Relaxed structures from a DFT study of interstitial H in amorphous In-Sc oxide (In:Sc = 5:1)

They can include metastable forms and reference structures, such as a clean host or a free molecule. Learned potentials proposed many of the starting structures, and made any amorphous part.

A periodic cell (HIn50O90Sc10, charge +1), relaxed in r2SCAN:
151
Lattice="12.4882 0 0 0 12.4882 0 0 0 12.4882" pbc="T T T"
Sc 8.813 10.733 0.051
O 5.727 0.01 0.181
In 4.186 1.581 0.17
In 1.129 0.853 0.342
O 11.522 12.482 0.467
O 11.418 6.968 0.754
In 7.194 7.494 0.842
O 1.519 11.201 0.991
In 7.285 1.157 1.13
O 7.015 5.272 1.082
In 0.884 7.767 1.094
O 9.139 2.228 1.185
O 10.291 9.624 1.177
Sc 5.864 10.612 1.176
O 11.323 3.693 1.357
O 0.925 5.565 1.452
O 2.902 7.477 1.489
O 5.505 8.557 1.623
O 2.955 0.923 1.697
In 9.2 4.424 1.677
In 2.926 5.169 1.73
O 7.806 11.418 1.654
O 5.466 2.312 1.846
In 12.039 10.791 1.81
In 10.899 1.504 1.924
O 0.423 1.581 2.184
O 8.302 7.9 2.511
In 10.434 7.915 2.528
In 6.069 4.174 2.636
In 2.921 11.557 2.601
O 0.076 8.835 2.715
O 5.161 11.591 2.84
O 10.602 11.979 2.912
In 12.323 4.51 2.962
O 10.412 5.744 2.951
O 4.511 5.6 3.089
In 4.178 7.832 3.167
O 7.523 1.069 3.333
In 1.956 1.923 3.444
O 2.249 3.97 3.396
O 8.016 3.959 3.441
O 0.849 11.431 3.581
In 8.571 11.705 3.62
In 5.373 1.182 3.799
O 3.368 9.836 3.756
O 10.917 2.394 3.941
H 1.761 6.876 3.956
O 3.282 0.601 4.303
O 2.422 7.39 4.436
O 5.42 3.295 4.485
In 7.821 8.161 4.519
In 11.8 0.137 4.56
In 8.881 2.287 4.579
O 5.61 8.234 4.59
O 10.086 8.229 4.594
In 1.417 9.685 4.576
O 7.494 10.314 4.737
In 5.281 10.56 4.712
O 12.268 4.952 4.952
O 9.595 0.331 5.133
In 3.712 4.411 5.052
In 10.296 5.876 5.074
O 0.699 1.581 5.259
O 8.191 6.192 5.292
O 5.608 0.065 5.544
In 7.017 4.464 5.599
Sc 11.793 3.15 5.867
O 9.885 3.952 5.935
O 0.418 8.529 5.902
O 11.682 11.204 6.14
In 2.516 0.63 6.306
O 7.606 2.516 6.267
O 5.25 5.472 6.321
Sc 10.992 8.874 6.298
O 3.082 2.697 6.395
O 2.417 5.318 6.368
O 2.171 10.884 6.39
Sc 1.71 7.118 6.521
In 5.337 7.666 6.629
O 7.413 8.192 6.736
O 5.318 9.962 6.733
O 10.557 6.94 6.979
O 9.492 10.026 7.06
In 7.396 10.323 7.057
In 10.005 12.288 7.066
In 6.049 1.09 7.264
O 3.315 8.104 7.316
O 10.763 1.873 7.371
Sc 8.598 6.7 7.45
O 7.84 12.372 7.468
O 0.169 3.881 7.717
O 7.61 4.953 7.651
In 9.057 3.279 7.815
Sc 2.324 3.876 7.766
In 0.518 10.928 7.768
O 3.8 0.044 7.974
O 0.916 0.5 8.032
In 3.663 10.313 7.965
O 5.607 2.876 8.24
Sc 5.708 4.9 8.423
O 1.159 6.791 8.479
O 11.818 9.328 8.464
O 5.532 7.039 8.718
In 12.242 2.125 8.913
In 11.934 5.565 8.948
O 9.973 4.837 9.046
In 3.43 6.97 9.149
In 9.785 9.571 9.113
O 10.322 11.91 9.084
O 3.583 4.883 9.156
O 7.736 10.236 9.249
O 8.519 7.612 9.283
O 1.919 10.203 9.334
O 1.907 2.635 9.421
In 2.452 0.637 9.523
O 8.432 2.122 9.475
O 4.908 9.749 9.649
In 8.222 12.375 9.594
O 6.167 0.357 9.652
In 0.677 8.353 9.879
In 6.648 8.517 10.026
In 6.349 2.409 10.148
O 6.873 4.804 10.203
O 11.425 7.132 10.33
In 8.788 5.831 10.524
O 11.197 1.832 10.685
O 0.583 4.758 10.709
O 2.646 7.792 10.824
Sc 2.545 3.95 10.942
In 5.269 11.384 10.87
O 0.787 12.34 10.878
Sc 11.17 12.268 10.967
O 10.249 10.178 11.059
O 4.632 3.048 11.21
O 3.456 12.485 11.178
In 9.306 2.469 11.439
In 2.101 10.635 11.527
O 8.989 0.073 11.588
O 5.865 7.179 11.609
In 5.721 4.856 11.906
In 10.674 8.329 11.897
O 0.511 9.089 11.92
O 7.242 2.593 12.016
O 9.694 4.561 11.988
O 8.766 7.374 11.981
O 7.012 9.935 11.987
O 2.181 2.58 12.289
In 11.845 5.047 12.313
O 3.71 5.266 12.332
In 4.103 8.05 12.328
O 4.05 10.16 12.424

A periodic cell (HIn50O90Sc10, charge +1), relaxed in HSE06:
151
Lattice="12.4882 0 0 0 12.4882 0 0 0 12.4882" pbc="T T T"
Sc 8.821 10.724 0.048
O 5.724 0.003 0.186
In 4.186 1.565 0.179
In 1.132 0.824 0.358
O 11.528 12.472 0.471
O 11.426 6.963 0.739
In 7.183 7.489 0.833
O 1.523 11.199 1.008
In 7.292 1.153 1.136
O 6.971 5.265 1.061
In 0.881 7.78 1.089
O 9.165 2.21 1.186
O 10.29 9.616 1.154
Sc 5.871 10.62 1.169
O 11.338 3.705 1.389
O 0.93 5.591 1.495
O 2.904 7.493 1.477
O 5.502 8.566 1.614
O 7.816 11.435 1.645
O 2.963 0.925 1.715
In 9.211 4.399 1.674
In 2.927 5.201 1.761
In 12.037 10.783 1.82
In 10.913 1.494 1.936
O 5.48 2.305 1.851
O 0.429 1.552 2.191
O 8.288 7.902 2.496
In 10.421 7.926 2.516
In 6.066 4.174 2.63
In 2.91 11.569 2.623
O 0.045 8.829 2.684
O 5.157 11.589 2.846
O 10.609 11.974 2.922
In 12.305 4.571 2.973
O 10.396 5.761 2.952
O 4.522 5.615 3.083
In 4.182 7.853 3.159
O 7.522 1.068 3.336
O 2.287 3.958 3.404
O 8.018 3.954 3.413
In 1.941 1.93 3.456
O 0.842 11.41 3.597
In 8.572 11.713 3.616
In 5.363 1.186 3.784
O 3.367 9.857 3.771
H 1.742 6.988 3.923
O 10.906 2.38 3.95
O 3.268 0.616 4.316
O 2.441 7.4 4.438
O 5.43 3.309 4.482
In 7.813 8.175 4.501
In 11.801 0.125 4.568
In 8.882 2.285 4.563
O 5.604 8.247 4.589
O 10.062 8.264 4.566
In 1.446 9.722 4.639
O 7.489 10.328 4.728
In 5.29 10.579 4.716
O 12.242 4.946 4.954
O 9.589 0.328 5.134
In 3.716 4.402 5.062
In 10.271 5.882 5.073
O 0.688 1.574 5.263
O 8.171 6.203 5.275
O 5.599 0.104 5.545
In 7.021 4.483 5.597
Sc 11.774 3.146 5.862
O 9.882 3.964 5.935
O 0.409 8.503 5.869
O 7.63 2.546 6.248
O 11.681 11.207 6.151
In 2.521 0.639 6.325
O 5.261 5.471 6.326
Sc 10.983 8.884 6.27
O 3.072 2.699 6.406
O 2.427 5.318 6.372
O 2.153 10.883 6.409
Sc 1.711 7.111 6.513
In 5.326 7.672 6.619
O 7.389 8.206 6.719
O 5.311 9.982 6.729
O 10.497 6.979 6.93
O 9.486 10.023 7.055
In 7.392 10.322 7.062
In 10.006 12.289 7.063
In 6.153 1.158 7.201
O 3.316 8.094 7.314
O 10.753 1.879 7.363
Sc 8.572 6.737 7.441
O 7.848 12.367 7.466
O 0.162 3.876 7.731
O 7.626 4.965 7.652
In 9.078 3.308 7.821
Sc 2.315 3.875 7.768
In 0.513 10.933 7.785
O 3.726 0.015 8.005
In 3.662 10.318 7.979
O 0.884 0.494 8.051
O 5.651 2.872 8.241
Sc 5.723 4.901 8.419
O 1.158 6.778 8.474
O 11.824 9.331 8.454
O 5.53 7.035 8.706
In 12.229 2.114 8.898
In 11.972 5.534 9.015
O 10.003 4.833 9.076
In 3.433 6.946 9.13
In 9.796 9.586 9.098
O 10.32 11.902 9.077
O 3.589 4.867 9.154
O 7.748 10.23 9.24
O 8.506 7.602 9.291
O 1.917 10.188 9.339
O 1.901 2.632 9.412
In 2.419 0.635 9.544
O 8.442 2.129 9.459
O 4.932 9.768 9.644
In 8.227 12.372 9.592
O 6.191 0.353 9.674
In 0.694 8.354 9.87
In 6.647 8.522 10.021
In 6.358 2.398 10.157
O 6.859 4.801 10.219
O 11.459 7.142 10.326
In 8.775 5.806 10.523
O 11.195 1.811 10.665
O 0.587 4.743 10.759
O 2.676 7.772 10.799
In 5.255 11.402 10.863
O 0.784 12.316 10.894
Sc 2.553 3.911 10.953
Sc 11.165 12.258 10.971
O 10.249 10.147 11.05
O 4.658 3.038 11.233
O 3.451 12.482 11.175
In 9.319 2.448 11.431
In 2.095 10.638 11.536
O 9.02 0.043 11.566
O 5.843 7.19 11.608
In 5.678 4.888 11.893
In 10.656 8.301 11.883
O 0.555 9.078 11.909
O 7.283 2.526 12.001
O 9.7 4.539 11.998
O 8.763 7.331 11.984
O 7.027 9.918 12.007
O 2.186 2.511 12.25
In 11.844 5.043 12.343
In 4.095 8.08 12.318
O 3.672 5.206 12.355
O 4.051 10.169 12.406

A periodic cell (HIn50O90Sc10, charge +1), relaxed in r2SCAN:
151
Lattice="12.4882 0 0 0 12.4882 0 0 0 12.4882" pbc="T T T"
Sc 8.798 10.745 0.05
O 5.715 0.021 0.189
In 4.17 1.587 0.169
In 1.093 0.836 0.346
O 11.487 12.461 0.458
O 11.401 6.92 0.709
In 7.178 7.481 0.872
In 0.887 7.718 1.006
O 1.517 11.207 0.97
In 7.269 1.154 1.147
O 6.968 5.276 1.075
O 9.144 2.214 1.2
O 10.274 9.604 1.177
Sc 5.849 10.623 1.202
O 11.409 3.644 1.414
O 0.93 5.551 1.378
O 2.902 7.496 1.484
O 2.924 0.958 1.677
In 9.252 4.38 1.72
O 5.505 8.561 1.651
O 7.81 11.433 1.661
In 2.925 5.253 1.762
In 12.039 10.759 1.764
O 5.456 2.312 1.856
In 10.893 1.482 1.95
O 0.396 1.306 2.302
O 8.318 7.853 2.533
In 10.441 7.885 2.523
In 6.071 4.173 2.632
O 0.056 8.757 2.638
In 2.896 11.59 2.615
O 5.184 11.645 2.844
O 10.607 11.928 2.918
In 12.39 4.612 2.988
O 10.464 5.728 2.977
O 4.505 5.589 3.121
In 4.152 7.832 3.231
O 7.51 1.062 3.352
In 1.933 1.961 3.437
O 2.179 4.004 3.382
O 8.016 3.968 3.434
O 0.866 11.24 3.568
In 8.586 11.708 3.631
O 3.426 9.873 3.69
In 5.355 1.199 3.813
O 10.831 2.459 3.899
O 3.255 0.625 4.264
In 1.439 9.362 4.319
O 5.412 3.322 4.487
O 2.482 7.449 4.482
In 7.836 8.161 4.534
In 11.894 12.477 4.511
In 8.806 2.277 4.591
O 5.652 8.242 4.602
O 10.127 8.181 4.613
O 7.515 10.323 4.745
In 5.282 10.572 4.707
In 3.702 4.48 5.021
O 12.237 4.858 5.024
O 9.641 0.366 5.132
In 10.288 5.851 5.105
O 0.663 1.529 5.229
O 8.193 6.185 5.315
O 5.546 0.087 5.564
In 6.995 4.471 5.63
Sc 11.653 2.977 5.721
O 9.818 3.927 5.947
O 0.468 8.637 5.979
O 11.66 11.19 6.144
In 2.575 0.607 6.289
O 7.56 2.518 6.3
O 3.109 2.68 6.337
O 5.238 5.487 6.347
Sc 11.029 8.87 6.317
O 2.401 5.296 6.401
Sc 1.837 7.189 6.39
O 2.295 10.93 6.404
In 5.348 7.689 6.641
H 0.394 4.64 6.732
O 5.354 9.984 6.734
O 7.429 8.192 6.754
O 10.593 6.906 7.024
O 9.504 10.004 7.071
In 7.415 10.325 7.066
In 10.012 12.265 7.052
In 5.997 1.083 7.31
O 10.809 1.92 7.4
O 3.367 8.139 7.358
O 0.253 4.081 7.54
Sc 8.603 6.709 7.471
O 7.84 12.38 7.455
O 7.611 4.969 7.684
In 0.602 10.867 7.654
In 9.044 3.299 7.842
Sc 2.476 3.837 7.772
O 3.855 0.119 8.008
O 0.933 0.467 8.006
In 3.708 10.347 7.973
O 5.555 2.906 8.267
O 11.827 9.383 8.45
Sc 5.715 4.937 8.457
O 1.176 6.862 8.453
O 5.524 7.048 8.747
In 12.234 2.013 8.929
In 11.903 5.711 8.925
O 10.002 4.834 9.086
In 9.803 9.541 9.124
O 10.317 11.963 9.076
O 3.592 4.891 9.199
In 3.391 6.987 9.158
O 8.505 7.597 9.303
O 1.948 10.234 9.338
O 7.76 10.234 9.257
O 1.795 2.659 9.36
In 2.437 0.643 9.517
O 8.424 2.138 9.48
In 8.225 12.38 9.581
O 6.177 0.374 9.654
O 4.929 9.778 9.661
In 0.684 8.415 9.852
In 6.648 8.524 10.044
In 6.336 2.428 10.164
O 6.868 4.799 10.236
O 11.358 7.281 10.239
In 8.782 5.817 10.559
O 11.194 1.835 10.709
O 0.549 4.827 10.67
O 2.643 7.822 10.854
In 5.278 11.406 10.885
O 0.769 12.359 10.864
Sc 2.493 3.976 10.96
Sc 11.155 12.241 10.963
O 10.24 10.194 11.062
O 3.45 0.018 11.169
O 4.598 3.05 11.218
In 9.292 2.441 11.454
In 2.111 10.648 11.515
O 8.978 0.08 11.582
O 5.846 7.185 11.626
In 5.668 4.889 11.907
In 10.652 8.331 11.905
O 0.487 9.11 11.911
O 7.237 2.572 12.027
O 9.699 4.535 12.035
O 8.741 7.371 11.994
O 7 9.951 11.995
O 2.086 2.568 12.238
In 11.849 4.965 12.32
O 3.653 5.24 12.339
In 4.111 8.096 12.35
O 4.056 10.195 12.436

A periodic cell (HIn50O90Sc10, charge +1), relaxed in HSE06:
151
Lattice="12.4882 0 0 0 12.4882 0 0 0 12.4882" pbc="T T T"
Sc 8.804 10.742 0.044
O 5.715 0.023 0.197
In 4.174 1.579 0.179
In 1.104 0.816 0.354
O 11.497 12.442 0.46
O 11.405 6.932 0.707
In 7.152 7.461 0.875
O 6.798 5.315 1.047
In 0.89 7.736 0.991
O 1.527 11.208 0.98
In 7.277 1.154 1.159
O 9.191 2.172 1.199
O 10.278 9.591 1.161
Sc 5.857 10.637 1.195
O 0.933 5.595 1.414
O 11.458 3.658 1.455
O 2.91 7.516 1.467
O 5.503 8.578 1.642
O 2.933 0.956 1.69
O 7.826 11.449 1.655
In 9.358 4.302 1.771
In 2.923 5.284 1.769
In 12.043 10.75 1.752
O 5.469 2.3 1.869
In 10.912 1.441 1.979
O 0.408 1.303 2.289
O 8.305 7.842 2.523
In 10.423 7.887 2.515
In 6.067 4.174 2.617
O 0.052 8.758 2.614
In 2.891 11.598 2.636
O 5.181 11.641 2.855
O 10.625 11.906 2.936
In 12.428 4.656 3.018
O 10.491 5.741 3
O 4.481 5.587 3.132
In 4.155 7.848 3.224
O 7.508 1.052 3.358
In 1.918 1.961 3.444
O 2.173 3.996 3.37
O 8.023 3.956 3.376
O 0.868 11.214 3.569
In 8.591 11.708 3.631
O 3.42 9.882 3.698
In 5.351 1.201 3.81
O 10.775 2.476 3.881
O 3.244 0.643 4.274
In 1.427 9.322 4.276
O 5.423 3.34 4.478
O 2.485 7.455 4.47
In 7.831 8.162 4.521
In 11.912 12.422 4.53
In 8.78 2.269 4.589
O 5.648 8.245 4.6
O 10.108 8.212 4.588
O 7.513 10.328 4.735
In 5.287 10.582 4.71
In 3.71 4.483 5.015
O 12.218 4.829 5.044
O 9.643 0.362 5.131
In 10.271 5.845 5.113
O 0.625 1.516 5.207
O 8.178 6.181 5.301
O 5.53 0.116 5.572
In 6.994 4.479 5.643
Sc 11.614 2.949 5.691
O 0.458 8.614 5.939
O 9.807 3.928 5.953
O 11.66 11.183 6.169
In 2.601 0.615 6.305
O 7.562 2.537 6.291
O 3.076 2.692 6.339
Sc 11.023 8.868 6.3
O 2.42 5.316 6.38
O 5.248 5.485 6.354
Sc 1.844 7.2 6.388
O 2.3 10.957 6.444
In 5.344 7.692 6.634
H 0.291 4.642 6.732
O 7.415 8.197 6.741
O 5.354 9.998 6.728
O 10.541 6.934 6.98
In 10.006 12.262 7.048
O 9.501 10.002 7.063
In 7.415 10.32 7.066
In 6.019 1.095 7.314
O 10.804 1.918 7.394
O 3.374 8.136 7.355
Sc 8.586 6.736 7.476
O 7.838 12.374 7.455
O 0.238 4.108 7.562
O 7.623 4.979 7.694
In 0.609 10.874 7.67
Sc 2.437 3.866 7.753
In 9.053 3.319 7.85
O 3.852 0.136 8.027
O 0.93 0.463 8.022
In 3.718 10.363 7.98
O 5.602 2.902 8.283
Sc 5.721 4.932 8.45
O 11.84 9.383 8.444
O 1.177 6.854 8.456
O 5.522 7.043 8.734
In 12.226 1.996 8.911
In 11.938 5.683 9.004
O 10.018 4.841 9.119
In 3.397 6.974 9.141
In 9.817 9.574 9.11
O 10.317 11.947 9.067
O 3.585 4.881 9.185
O 7.773 10.233 9.245
O 1.778 2.664 9.337
O 8.503 7.59 9.318
O 1.957 10.231 9.342
In 2.431 0.66 9.525
O 8.444 2.15 9.477
O 4.958 9.812 9.646
In 8.233 12.386 9.576
O 6.202 0.387 9.669
In 0.705 8.422 9.85
In 6.648 8.534 10.028
In 6.359 2.437 10.188
O 6.846 4.799 10.255
O 11.409 7.28 10.261
In 8.761 5.787 10.574
O 11.198 1.808 10.686
O 0.545 4.805 10.721
O 2.673 7.819 10.825
In 5.283 11.427 10.882
O 0.776 12.347 10.874
Sc 2.487 3.942 10.957
Sc 11.156 12.23 10.965
O 10.243 10.165 11.059
O 3.459 0.024 11.155
O 4.625 3.051 11.245
In 9.319 2.42 11.457
In 2.113 10.665 11.516
O 9.014 0.049 11.555
O 5.817 7.225 11.605
In 5.581 4.956 11.868
In 10.617 8.301 11.893
O 0.535 9.113 11.903
O 7.292 2.504 12.024
O 8.724 7.329 12.006
O 7.006 9.972 11.999
O 9.709 4.515 12.075
O 2.104 2.509 12.199
O 3.574 5.208 12.329
In 4.102 8.142 12.337
In 11.851 4.981 12.361
O 4.06 10.218 12.419

A periodic cell (HIn50O90Sc10, charge -1), relaxed in r2SCAN:
151
Lattice="12.4882 0 0 0 12.4882 0 0 0 12.4882" pbc="T T T"
Sc 8.876 10.698 0.107
O 5.832 12.402 0.107
In 4.384 1.53 0.187
In 1.194 0.919 0.334
O 11.53 0.007 0.485
O 11.492 6.902 0.759
In 7.223 7.602 0.839
O 7.019 5.321 1.037
O 1.567 11.232 0.999
In 0.937 7.693 1.128
In 7.407 1.052 1.153
O 9.196 2.242 1.216
O 10.335 9.611 1.198
Sc 5.882 10.56 1.17
In 2.904 4.407 1.252
O 1.076 5.498 1.315
O 11.408 3.716 1.491
O 2.916 7.719 1.484
O 2.983 1.021 1.601
In 9.229 4.449 1.703
O 5.505 8.575 1.676
O 7.854 11.411 1.692
In 12.085 10.81 1.816
O 5.628 2.111 1.861
In 10.955 1.539 1.969
O 0.472 1.413 2.245
In 6 4.11 2.476
O 8.328 7.946 2.545
In 10.454 7.932 2.556
In 2.93 11.661 2.613
H 4.095 5.55 2.72
O 0.057 8.817 2.705
O 5.221 11.635 2.814
O 10.618 11.965 2.929
In 0.003 4.739 2.979
O 10.445 5.79 2.973
In 4.071 7.957 3.228
O 7.593 1.03 3.387
O 2.175 4.012 3.429
O 7.962 3.953 3.405
In 1.906 1.988 3.536
O 4.659 5.819 3.468
O 0.848 11.376 3.608
In 8.619 11.675 3.665
In 5.436 1.182 3.822
O 3.416 9.987 3.758
O 10.912 2.321 4.006
O 3.284 0.651 4.249
O 5.385 3.319 4.399
O 2.408 7.599 4.501
In 7.802 8.168 4.544
In 1.433 9.539 4.452
In 11.805 0.108 4.579
In 8.864 2.271 4.6
O 10.105 8.222 4.646
O 5.621 8.31 4.612
In 5.309 10.587 4.71
O 7.527 10.322 4.796
O 12.227 4.961 4.989
In 3.702 4.449 5.053
In 10.287 5.896 5.097
O 9.59 0.311 5.185
O 0.691 1.561 5.309
O 8.19 6.205 5.314
In 6.989 4.474 5.529
O 5.548 0.092 5.583
Sc 11.741 3.14 5.845
O 9.84 3.959 5.926
O 0.425 8.699 6.045
O 11.619 11.217 6.164
In 2.56 0.616 6.289
O 7.555 2.53 6.262
O 5.247 5.472 6.334
Sc 1.764 7.183 6.348
O 3.078 2.688 6.351
O 2.391 5.325 6.362
Sc 10.989 8.895 6.35
O 2.233 10.941 6.371
In 5.313 7.683 6.627
O 5.339 9.998 6.745
O 7.4 8.174 6.796
O 10.577 6.923 7.04
O 9.478 10.003 7.144
In 7.395 10.311 7.119
In 9.985 12.294 7.118
O 3.324 8.138 7.332
In 5.983 1.062 7.353
O 10.715 1.893 7.386
Sc 8.592 6.672 7.507
O 7.81 12.368 7.511
O 7.567 4.952 7.64
O 0.116 3.89 7.695
Sc 2.249 3.856 7.692
In 0.554 10.907 7.666
In 9.004 3.291 7.81
In 3.663 10.315 7.942
O 3.832 0.088 7.994
O 0.872 0.5 8.023
O 5.586 2.89 8.28
Sc 5.669 4.913 8.394
O 1.144 6.853 8.43
O 11.817 9.419 8.5
O 5.469 7.028 8.741
In 11.866 5.674 8.842
In 12.212 2.142 8.902
O 3.516 4.853 9.038
O 9.903 4.902 9.017
In 3.332 6.937 9.121
O 10.28 11.947 9.138
In 9.789 9.546 9.189
O 8.469 7.59 9.338
O 7.747 10.248 9.336
O 1.946 10.389 9.322
O 1.879 2.608 9.405
In 2.395 0.572 9.506
O 8.43 2.153 9.496
O 4.967 9.817 9.592
In 8.201 12.401 9.645
O 6.155 0.43 9.661
In 0.66 8.408 9.845
In 6.616 8.513 10.015
In 6.349 2.507 10.196
O 11.355 7.263 10.217
O 6.813 4.798 10.255
O 0.516 4.82 10.595
In 8.763 5.798 10.593
O 11.216 1.842 10.704
O 2.658 8.053 10.685
Sc 2.485 4.026 10.789
In 5.195 11.44 10.816
O 0.81 12.385 10.943
Sc 11.184 12.269 10.997
O 10.3 10.177 11.106
O 3.45 0.115 11.211
O 4.58 3.092 11.299
In 9.319 2.44 11.468
O 9.004 0.063 11.633
O 5.881 7.243 11.617
In 2.109 10.589 11.555
In 5.573 5.028 11.919
O 3.529 5.575 11.893
In 10.736 8.298 11.932
O 0.507 9.076 11.94
O 7.269 2.476 12.042
O 9.758 4.508 12.009
O 8.863 7.281 12.071
O 7.165 9.742 12.15
In 11.929 4.941 12.332
In 4.047 8.001 12.293
O 4.11 10.159 12.339
O 1.976 2.924 12.412

A periodic cell (HIn50O90Sc10, charge -1), relaxed in HSE06:
151
Lattice="12.4882 0 0 0 12.4882 0 0 0 12.4882" pbc="T T T"
Sc 8.891 10.696 0.118
O 5.833 12.4 0.105
In 4.393 1.528 0.2
In 1.21 0.915 0.347
O 11.531 12.482 0.492
O 11.505 6.907 0.749
In 7.207 7.61 0.823
O 6.899 5.356 1.015
O 1.564 11.232 1.017
In 0.943 7.699 1.114
In 7.416 1.06 1.163
O 9.231 2.213 1.211
O 10.348 9.599 1.191
Sc 5.896 10.577 1.168
In 2.913 4.386 1.254
O 1.088 5.503 1.333
O 11.429 3.724 1.519
O 2.918 7.744 1.462
O 2.994 1.002 1.599
In 9.293 4.402 1.731
O 5.498 8.597 1.666
O 7.87 11.442 1.691
In 12.085 10.808 1.821
O 5.644 2.105 1.865
In 10.969 1.513 1.99
O 0.482 1.415 2.242
In 5.984 4.114 2.461
O 8.318 7.943 2.529
In 10.442 7.933 2.55
In 2.924 11.667 2.63
H 4.071 5.553 2.745
O 0.059 8.813 2.685
O 5.221 11.634 2.827
O 10.624 11.956 2.946
In 0.03 4.758 2.992
O 10.456 5.804 2.976
In 4.07 7.969 3.213
O 7.594 1.034 3.4
O 7.969 3.948 3.357
O 2.151 3.993 3.457
O 4.63 5.832 3.484
In 1.882 1.983 3.563
O 0.835 11.357 3.62
In 8.615 11.686 3.671
In 5.436 1.187 3.821
O 3.407 9.996 3.764
O 10.893 2.309 4.012
O 3.272 0.661 4.254
O 5.392 3.335 4.389
In 1.418 9.51 4.419
O 2.414 7.608 4.496
In 7.795 8.172 4.522
In 11.801 0.079 4.6
In 8.859 2.267 4.603
O 10.091 8.244 4.625
O 5.614 8.322 4.605
In 5.308 10.595 4.712
O 7.523 10.327 4.785
O 12.202 4.943 4.985
In 3.701 4.448 5.05
In 10.274 5.894 5.094
O 9.587 0.304 5.193
O 0.67 1.54 5.315
O 8.177 6.205 5.291
In 6.99 4.481 5.528
O 5.539 0.117 5.587
Sc 11.72 3.134 5.844
O 9.838 3.963 5.929
O 0.413 8.678 6.011
O 11.613 11.22 6.193
In 2.568 0.616 6.298
O 7.565 2.552 6.251
O 3.054 2.69 6.349
O 5.257 5.466 6.336
Sc 1.772 7.191 6.345
Sc 10.981 8.89 6.338
O 2.401 5.335 6.358
O 2.23 10.956 6.406
In 5.306 7.684 6.609
O 5.337 10.013 6.74
O 7.381 8.18 6.774
O 10.53 6.944 7.003
O 9.472 9.994 7.141
In 7.395 10.307 7.114
In 9.979 12.301 7.124
O 3.33 8.136 7.329
In 5.997 1.067 7.356
O 10.708 1.895 7.391
Sc 8.573 6.703 7.495
O 7.806 12.36 7.516
O 7.582 4.964 7.641
O 0.111 3.885 7.703
Sc 2.24 3.865 7.685
In 0.556 10.913 7.682
In 9.008 3.308 7.815
In 3.665 10.324 7.948
O 3.821 0.096 8.006
O 0.859 0.494 8.054
O 5.622 2.886 8.287
Sc 5.683 4.909 8.384
O 1.139 6.841 8.424
O 11.829 9.417 8.5
O 5.468 7.022 8.716
In 12.21 2.137 8.895
In 11.892 5.646 8.9
O 3.52 4.843 9.028
O 9.928 4.889 9.051
In 3.337 6.918 9.099
O 10.271 11.93 9.137
In 9.799 9.586 9.18
O 8.461 7.578 9.336
O 7.752 10.239 9.329
O 1.95 10.383 9.335
O 1.878 2.613 9.392
In 2.39 0.587 9.512
O 8.439 2.16 9.493
O 4.986 9.844 9.582
In 8.2 12.4 9.647
O 6.168 0.434 9.666
In 0.68 8.406 9.841
In 6.609 8.507 9.979
In 6.364 2.507 10.208
O 11.398 7.255 10.231
O 6.807 4.801 10.261
O 0.509 4.793 10.629
In 8.757 5.783 10.595
O 11.211 1.823 10.684
O 2.677 8.02 10.656
Sc 2.492 4.008 10.794
In 5.178 11.462 10.81
Sc 11.179 12.27 11.007
O 0.817 12.389 10.967
O 10.303 10.153 11.108
O 3.454 0.139 11.201
O 4.607 3.08 11.313
In 9.335 2.433 11.465
O 9.028 0.039 11.612
O 5.855 7.283 11.59
In 2.092 10.614 11.564
In 5.537 5.063 11.889
O 3.504 5.54 11.874
In 10.722 8.276 11.92
O 0.543 9.072 11.927
O 7.307 2.438 12.035
O 9.758 4.498 12.039
O 8.855 7.257 12.067
O 7.19 9.742 12.197
In 4.041 8.049 12.276
O 4.098 10.183 12.315
O 1.989 2.906 12.409
In 11.937 4.947 12.361
